triclinic In7GaSe6S2 [P1, no. 1], neutral In-site vacancy (site 4 of 7), 32-atom cell, from the pure elements by LDA (remark: doubtful: it includes the strain energy of another functional's geometry) -> E_f 2.44 eV
orthorhombic Ru3CoRh2Al6 [Cmmm, no. 65], neutral Ru-site vacancy (site 1 of 2), 36-atom cell by HSE06 -> density of states N(E) averaged over approximately E_F ± 0.4 eV 0.237 states/eV per atom
cubic MgIr2In [Fm-3m, no. 225] by PBEsol -> computed bandgap energy 0.00 eV
scheelite-type YVO4 by HSE06 -> computed largest E_g near the Fermi energy 4.346 eV, computed occupied-unoccupied gap 4.346 eV [measured: YVO4 (I41/amd): band gap = 3.7 eV (host lattice of activated phosphor)]